Crystal; Symmetry; Case; Functional; Remark; Result
cubic diamond (carbon); -; Pt at a substitutional site (PtC), lowest-energy configuration for each charge state; HSE06 hybrid DFT; the spin is unsure; "ε(+1/0) − E_VBM at ΔV/V = -1.5% (hydrostatic) 2.451 eV; ε(+1/0) − E_VBM at ΔV/V = +1.5% (hydrostatic) 2.404 eV; charge transition level ε(+1/0) relative to the VBM at -2% biaxial strain in the (001) plane, most favorable defect orientation 2.183 eV; charge transition level ε(+1/0) relative to the VBM at +2% biaxial strain in the (001) plane, most favorable defect orientation 1.935 eV; Fermi level above EV at which the stable charge state changes between +1 and 0, for the lowest-energy defect orientation at -1% strain under uniaxial stress along [110] 2.329 eV; Fermi level above EV at which the stable charge state changes between +1 and 0, for the lowest-energy defect orientation at +1% strain under uniaxial stress along [110] 2.195 eV"
cubic Sc2O3; Ia-3; N on O's site next to Zr on Sc's site, in its lowest form at each charge; HSE06 hybrid DFT; "its two charges lie on unlike sites or axes; not checked against measurements"; "ε(0/-2) − E_VBM at ΔV/V = -1.5% (hydrostatic) 5.538 eV; ε(0/-2) − E_VBM at ΔV/V = +1.5% (hydrostatic) 5.429 eV; charge transition level ε(0/-2) relative to the VBM at -2% biaxial strain in the (001) plane, most favorable defect orientation 5.504 eV; charge transition level ε(0/-2) relative to the VBM at +2% biaxial strain in the (001) plane, most favorable defect orientation 5.316 eV; Fermi level above EV at which the stable charge state changes between 0 and -2, for the lowest-energy defect orientation at -1% strain under uniaxial stress along [110] 5.472 eV; Fermi level above EV at which the stable charge state changes between 0 and -2, for the lowest-energy defect orientation at +1% strain under uniaxial stress along [110] 5.440 eV"
monoclinic gallium(III) oxide; -; Hf-N pair (HfGa–NO), lowest-energy configuration for each charge state; HSE06 hybrid DFT; "the pair may not be bound; the supercell may bias an open shell's anisotropy; not checked against measurements"; "ε(+2/+1) − E_VBM at ΔV/V = -1.5% (hydrostatic) 1.345 eV; ε(+2/+1) − E_VBM at ΔV/V = +1.5% (hydrostatic) 1.369 eV; Fermi level above EV at which the stable charge state changes between +2 and +1, with -2% biaxial strain in the (001) plane 1.072 eV; Fermi level above EV at which the stable charge state changes between +2 and +1, with +2% biaxial strain in the (001) plane 1.505 eV; Fermi level above EV at which the stable charge state changes between +2 and +1, at -1% strain under uniaxial stress along [100] 1.278 eV; Fermi level above EV at which the stable charge state changes between +2 and +1, at +1% strain under uniaxial stress along [100] 1.431 eV"
α-aluminum oxide; -; Cl-Si pair (ClO–SiAl), lowest-energy configuration for each charge state; HSE06 hybrid DFT; "the supercell may bias an open shell's anisotropy; not checked against measurements"; "ε(0/-1) − E_VBM at ΔV/V = -1.5% (hydrostatic) 7.322 eV; ε(0/-1) − E_VBM at ΔV/V = +1.5% (hydrostatic) 7.150 eV; Fermi level above EV at which the stable charge state changes between 0 and -1, with -2% biaxial strain in the (001) plane 7.465 eV; Fermi level above EV at which the stable charge state changes between 0 and -1, with +2% biaxial strain in the (001) plane 6.809 eV; Fermi level above EV at which the stable charge state changes between 0 and -1, for the lowest-energy defect orientation at -1% strain under uniaxial stress along [100] 7.240 eV; Fermi level above EV at which the stable charge state changes between 0 and -1, for the lowest-energy defect orientation at +1% strain under uniaxial stress along [100] 7.118 eV"
zinc-blende GaAs; F-43m; Mg on Ga's site next to O on As's site, in its lowest form at each charge; HSE06 hybrid DFT; -; "ε(0/-1) − E_VBM at ΔV/V = -1.5% (hydrostatic) 1.215 eV; charge transition level ε(0/-1) relative to the VBM at -2% biaxial strain in the (001) plane, most favorable defect orientation 1.068 eV; Fermi level above EV at which the stable charge state changes between 0 and -1, for the lowest-energy defect orientation at -1% strain under uniaxial stress along [110] 1.163 eV; Fermi level above EV at which the stable charge state changes between 0 and -1, for the lowest-energy defect orientation at +1% strain under uniaxial stress along [110] 1.193 eV"
MgO; Fm-3m; Ga on Mg's site next to N on O's site, in its lowest form at each charge; HSE06 hybrid DFT; "the supercell may bias an open shell's anisotropy; not checked against measurements"; "ε(+1/0) − E_VBM at ΔV/V = -1.5% (hydrostatic) 1.573 eV; ε(+1/0) − E_VBM at ΔV/V = +1.5% (hydrostatic) 1.584 eV; charge transition level ε(+1/0) relative to the VBM at -2% biaxial strain in the (001) plane, most favorable defect orientation 1.511 eV; charge transition level ε(+1/0) relative to the VBM at +2% biaxial strain in the (001) plane, most favorable defect orientation 1.545 eV; Fermi level above EV at which the stable charge state changes between +1 and 0, for the lowest-energy defect orientation at -1% strain under uniaxial stress along [110] 1.566 eV; Fermi level above EV at which the stable charge state changes between +1 and 0, for the lowest-energy defect orientation at +1% strain under uniaxial stress along [110] 1.565 eV"
alpha-quartz germania; -; F-F pair (FO–FO), lowest-energy configuration for each charge state; HSE06 hybrid DFT; "the pair may not be bound; its two charges lie on unlike sites or axes; not checked against measurements"; "ε(0/-2) − E_VBM at ΔV/V = -1.5% (hydrostatic) 5.392 eV; ε(0/-2) − E_VBM at ΔV/V = +1.5% (hydrostatic) 5.405 eV; Fermi level above EV at which the stable charge state changes between 0 and -2, with -2% biaxial strain in the (001) plane 5.398 eV; Fermi level above EV at which the stable charge state changes between 0 and -2, with +2% biaxial strain in the (001) plane 5.381 eV; Fermi level above EV at which the stable charge state changes between 0 and -2, for the lowest-energy defect orientation at -1% strain under uniaxial stress along [100] 5.410 eV; Fermi level above EV at which the stable charge state changes between 0 and -2, for the lowest-energy defect orientation at +1% strain under uniaxial stress along [100] 5.397 eV"
gallium nitride; -; Mn-O pair (MnGa–ON), lowest-energy configuration for each charge state; HSE06 hybrid DFT; "the pair may not be bound; not checked against measurements"; "ε(+2/+1) − E_VBM at ΔV/V = -1.5% (hydrostatic) 0.298 eV; ε(+2/+1) − E_VBM at ΔV/V = +1.5% (hydrostatic) 0.284 eV; Fermi level above EV at which the stable charge state changes between +2 and +1, with -2% biaxial strain in the (001) plane 0.302 eV; Fermi level above EV at which the stable charge state changes between +2 and +1, with +2% biaxial strain in the (001) plane 0.145 eV; Fermi level above EV at which the stable charge state changes between +2 and +1, for the lowest-energy defect orientation at -1% strain under uniaxial stress along [100] 0.286 eV; Fermi level above EV at which the stable charge state changes between +2 and +1, for the lowest-energy defect orientation at +1% strain under uniaxial stress along [100] 0.260 eV"